Task: estimate the LC-ωPBE-D3(BJ)/SMD//B3LYP-D4 result for the attack of aqueous F⁻, accompanied by NH4⁺, that breaks the Si–Si bond of the Si cluster model Si(SiH3)3-SiH3 (3 further explicit waters, etchant at 1 mol/L, its parts already together, direct path with no adduct) (remark: this method missed its lab check; the change with temperature is unreliable).
Answer: log10 of the reaction rate per bond in 1/s from the Eyring equation at 80 °C with the preassociated etchant complex at 1 M -11.5

Q: What does PBE0-D3(BJ)/SMD//B3LYP-D4 give for Si–O bond cleavage in SiF3-OSiH3 (a cluster model of SiO2) by H3PO4 in aqueous solution (4 further explicit waters, etchant at 1 mol/L, associative path) (remark: this method missed its lab check; the change with temperature is unreliable)?
A: The lg(k/s⁻¹) per bond from Eyring theory at 80 °C and c(etchant) = 1 mol/L is 4.1 and the lg(k/s⁻¹) per bond from Eyring theory at 160 °C and c(etchant) = 1 mol/L is 3.7.

Task: estimate the r²SCAN-D4/SMD//B3LYP-D4 result for Si nitride Si-N scission by HF (SiF3-NHSiH3 cluster, aqueous phase) (4 further explicit waters, etchant at 1 mol/L, associative path) (remark: this method missed its lab check; the change with temperature is unreliable; ωB97M-V's Si-N barriers are far below those from measured etch rates).
Answer: lg(k/s⁻¹) per bond from Eyring theory at 80 °C and c(etchant) = 1 mol/L 6.8

Task: estimate the r²SCAN-D4/SMD//B3LYP-D4 result for the cleavage of the Si-N bond in Si(NH2)(OH)2-NHSiH3 (Si3N4 cluster model) by aqueous HF in the presence of HCl (3 further explicit waters, etchant at 1 mol/L, its parts already together, associative path) (remark: this method missed its lab check; the change with temperature is unreliable; probably overstates the barrier, as another protonated group would leave first; rough, as its top isn't a saddle; ωB97M-V's Si-N barriers are far below those from measured etch rates).
Answer: log10 of the reaction rate per bond in 1/s from the Eyring equation at 80 °C with the preassociated etchant complex at 1 M 10.1

Task: estimate the r²SCAN-D4/SMD//B3LYP-D4 result for Si-C bond cleavage of SiF3-CH=CH2 by OH⁻ (aq), a model cluster for low-k dielectric films, pristine or plasma-treated (3 further explicit waters, etchant at 1 mol/L, associative path) (remark: this method missed its lab check; the change with temperature is unreliable).
Answer: lg(k/s⁻¹) per bond from Eyring theory at 80 °C and c(etchant) = 1 mol/L -3.8

Q: What does r²SCAN-D4/SMD//B3LYP-D4 give for the In(OH)2(H2O)-OSn(OH)3 cluster (model of an In-, Ga-, Zn- or Sn-based oxide such as IGZO or ITO) undergoing In-O bond cleavage by HCl in aqueous solution (3 further explicit waters, etchant at 1 mol/L, its parts already together, a path on which the metal first binds the new group) (remark: this method missed its lab check; the change with temperature is unreliable; the metal has fewer neighbors than in many solids, so may react far more easily than its film; the metal may hold too few waters; ωB97M-V's barriers on metals are below measured ones; forms with a further bridge, which can be much lower, were left out)?
A: The log10 of the reaction rate per bond in 1/s from the Eyring equation at 80 °C with the preassociated etchant complex at 1 M is 6.1.

Q: What does ωB97M-V/C-PCM//B3LYP-D4 give for the reaction of GeH(SiH3)2–OH (model compound for SiGe) with HF and the H3O⁺ ion that cleaves the Ge–O linkage in water (3 further explicit waters, etchant at 1 mol/L, its parts already together, associative path) (remark: this method missed its lab check; the change with temperature is unreliable; rough, as its top isn't a saddle)?
A: The log10 of the reaction rate per bond in 1/s from the Eyring equation at 80 °C with the preassociated etchant complex at 1 M is 9.1.

Task: estimate the PBE0-D3(BJ)/SMD//B3LYP-D4 result for the aqueous oxidation of the Si-H bond of Si(CH3)3-H (a cluster model of hydrogen-rich SiC or SiCO) by HO2⁻ (3 further explicit waters, etchant at 1 mol/L, multistep oxidation) (remark: this method missed its lab check; the change with temperature is unreliable).
Answer: lg(k/s⁻¹) per bond from Eyring theory at 80 °C and c(etchant) = 1 mol/L -4.0

Task: estimate the PBE0-D3(BJ)/SMD//B3LYP-D4 result for the aqueous cleavage of the Si-O bond of Si(OH)3-OTi(OH)3 (a cluster model of a silicate of Ti) by water (helped by H3PO4) (3 further explicit waters, etchant at 1 mol/L, associative path) (remark: this method missed its lab check; the change with temperature is unreliable; the metal has fewer neighbors than in many solids, so may react far more easily than its film; the metal may hold too few waters; forms with a further bridge, which can be much lower, were left out).
Answer: lg(k/s⁻¹) per bond from Eyring theory at 80 °C and c(etchant) = 1 mol/L -0.1 and lg(k/s⁻¹) per bond from Eyring theory at 160 °C and c(etchant) = 1 mol/L 1.2

Q: What does ωB97M-V/C-PCM//B3LYP-D4 give for Si–Si bond scission by OH⁻ in water for the silicon model cluster SiH(SiH3)F–SiH3 (3 further explicit waters, etchant at 1 mol/L, associative path) (remark: this method missed its lab check; the change with temperature is unreliable)?
A: The lg(k/s⁻¹) per bond from Eyring theory at 80 °C and c(etchant) = 1 mol/L is 6.9.

Task: estimate the PBE0-D3(BJ)/SMD//B3LYP-D4 result for the aqueous cleavage of the Si-O bond of SiF3-OSi(OH)3 (a cluster model of SiO2) by OH⁻ (6 further explicit waters, etchant at 1 mol/L, associative path) (remark: this method missed its lab check; the change with temperature is unreliable).
Answer: lg(k/s⁻¹) per bond from Eyring theory at 80 °C and c(etchant) = 1 mol/L 4.0

Task: estimate the PBE0-D3(BJ)/SMD//B3LYP-D4 result for the aqueous oxidation of the Ge-Ge bond of GeH3-GeH3 (a cluster model of germanium) by H2O2 (3 further explicit waters, etchant at 1 mol/L, one-step oxidation) (remark: this method missed its lab check; the change with temperature is unreliable; another saddle is lower in this method; ωB97M-V's barriers for Ge and SiGe are far above those from measured etch rates).
Answer: lg(k/s⁻¹) per bond from Eyring theory at 80 °C and c(etchant) = 1 mol/L -12.5

Task: estimate the PBE0-D3(BJ)/SMD//B3LYP-D4 result for water attack on the SiN_x model cluster SiF3-NHSiH3 in the aqueous phase with rupture of the Si–N bond (no further explicit waters, etchant at 1 mol/L, associative path) (remark: this method missed its lab check; the change with temperature is unreliable; ωB97M-V's Si-N barriers are far below those from measured etch rates).
Answer: log10 of the reaction rate per bond in 1/s from the Eyring equation for pure water at 80 °C -2.5 and log10 of the reaction rate per bond in 1/s from the Eyring equation for pure water at 160 °C -0.5

Task: estimate the ωB97M-V/C-PCM//B3LYP-D4 result for the aqueous cleavage of the Ti-N bond of Ti(OOH)(OH)2-NHTi(OH)3 (a cluster model of titanium nitride in peroxide) by HCl (3 further explicit waters, etchant at 1 mol/L, its parts already together, a path on which the metal first binds the new group) (remark: this method missed its lab check; the change with temperature is unreliable; rough, as its top isn't a saddle; the metal has fewer neighbors than in many solids, so may react far more easily than its film; the metal may hold too few waters; ωB97M-V's barriers on metals are below measured ones; forms with a further bridge, which can be much lower, were left out).
Answer: log10 of the reaction rate per bond in 1/s from the Eyring equation at 80 °C with the preassociated etchant complex at 1 M 3.3

Task: estimate the PBE0-D3(BJ)/SMD//B3LYP-D4 result for the aqueous cleavage of the Ge-O bond of Ge(GeH3)2(OH)-OGeH3 (a cluster model of germanium's native oxide) by F⁻ (3 further explicit waters, etchant at 1 mol/L, associative path) (remark: this method missed its lab check; the change with temperature is unreliable).
Answer: lg(k/s⁻¹) per bond from Eyring theory at 80 °C and c(etchant) = 1 mol/L -0.2

Q: What does PBE0-D3(BJ)/SMD//B3LYP-D4 give for the aqueous oxidation of the Ge-Ge bond of Ge(OGeH3)3-GeH3 (a cluster model of germanium under its native oxide) by H2O2 (3 further explicit waters, etchant at 1 mol/L, multistep oxidation) (remark: this method missed its lab check; the change with temperature is unreliable; ωB97M-V's barriers for Ge and SiGe are far above those from measured etch rates)?
A: The lg(k/s⁻¹) per bond from Eyring theory at 80 °C and c(etchant) = 1 mol/L is -5.1.

Q: What does ωB97M-V/C-PCM//B3LYP-D4 give for the aqueous cleavage of the In-O bond of [In(OH)3-OSi(OH)3]⁻ (a cluster model of a silicate of In) by HF2⁻ (3 further explicit waters, etchant at 1 mol/L, a path on which the metal first binds the new group) (remark: this method missed its lab check; the change with temperature is unreliable; continuum solvation is poor at so high a charge; the metal has fewer neighbors than in many solids, so may react far more easily than its film; the metal may hold too few waters; ωB97M-V's barriers on metals are below measured ones; forms with a further bridge, which can be much lower, were left out)?
A: The lg(k/s⁻¹) per bond from Eyring theory at 80 °C and c(etchant) = 1 mol/L is 8.6.

Q: What does PBE0-D3(BJ)/SMD//B3LYP-D4 give for the aqueous-phase oxidation of Ga(OH)2(H2O)-PH2 (a cluster representing GaP) at the Ga-P bond by the HO2⁻ ion (3 further explicit waters, etchant at 1 mol/L, multistep oxidation) (remark: this method missed its lab check; the metal has fewer neighbors than in many solids, so may react far more easily than its film; the metal may hold too few waters; ωB97M-V's barriers on metals are below measured ones)?
A: The lg(k/s⁻¹) per bond from Eyring theory at 25 °C and c(etchant) = 1 mol/L is -3.8.

Task: estimate the LC-ωPBE-D3(BJ)/SMD//B3LYP-D4 result for breaking of the Si–O bond in the SiO2 model compound Si(OSiH3)2(OH)-OH by HF combined with HCl under aqueous conditions (3 further explicit waters, etchant at 1 mol/L, its parts already together, associative path) (remark: this method missed its lab check; the change with temperature is unreliable).
Answer: log10 of the reaction rate per bond in 1/s from the Eyring equation at 80 °C with the preassociated etchant complex at 1 M 1.9

Q: What does LC-ωPBE-D3(BJ)/SMD//B3LYP-D4 give for the oxidation of the Si–Ge bond in Si(GeH3)3-GeH3 (a cluster model of SiGe) by aqueous H2O2 in the presence of HF (3 further explicit waters, etchant at 1 mol/L, its parts already together, one-step oxidation) (remark: this method missed its lab check; the change with temperature is unreliable; ωB97M-V's barriers for Ge and SiGe are far above those from measured etch rates)?
A: The log10 of the reaction rate per bond in 1/s from the Eyring equation at 80 °C with the preassociated etchant complex at 1 M is -14.1.

Q: What does ωB97M-V/C-PCM//B3LYP-D4 give for the aqueous cleavage of the Ti-N bond of Ti(OOH)(OH)2-NHTi(OH)3 (a cluster model of titanium nitride in peroxide) by H2O2 (keeping its O-O bond) (3 further explicit waters, etchant at 1 mol/L, a path on which the metal first binds the new group) (remark: this method missed its lab check; the change with temperature is unreliable; the vibrations don't confirm a saddle; the metal has fewer neighbors than in many solids, so may react far more easily than its film; the metal may hold too few waters; ωB97M-V's barriers on metals are below measured ones; forms with a further bridge, which can be much lower, were left out)?
A: The lg(k/s⁻¹) per bond from Eyring theory at 80 °C and c(etchant) = 1 mol/L is 4.7.

Q: What does r²SCAN-D4/SMD//B3LYP-D4 give for OH⁻-mediated Si–Ge bond scission in the SiGe model cluster SiH2F-GeH3 in water (3 further explicit waters, etchant at 1 mol/L, associative path) (remark: this method missed its lab check; the change with temperature is unreliable; rough, as its top isn't a saddle; ωB97M-V's barriers for Ge and SiGe are far above those from measured etch rates)?
A: The lg(k/s⁻¹) per bond from Eyring theory at 80 °C and c(etchant) = 1 mol/L is 7.1.

Task: estimate the PBE0-D3(BJ)/SMD//B3LYP-D4 result for the aqueous cleavage of the Si-Si bond of Si(OSiH3)(SiH3)(OH)-SiH3 (a cluster model of silicon with oxygen) by F⁻ (3 further explicit waters, etchant at 1 mol/L, associative path) (remark: this method missed its lab check; the change with temperature is unreliable).
Answer: lg(k/s⁻¹) per bond from Eyring theory at 80 °C and c(etchant) = 1 mol/L 4.0

Task: estimate the LC-ωPBE-D3(BJ)/SMD//B3LYP-D4 result for Si–O bond cleavage in Si(OH)2F-OSi(OH)3 (a cluster model of SiO2) by H3PO4 in aqueous solution (no further explicit waters, etchant at 1 mol/L, associative path) (remark: this method missed its lab check; the change with temperature is unreliable).
Answer: lg(k/s⁻¹) per bond from Eyring theory at 80 °C and c(etchant) = 1 mol/L 2.8 and lg(k/s⁻¹) per bond from Eyring theory at 160 °C and c(etchant) = 1 mol/L 2.7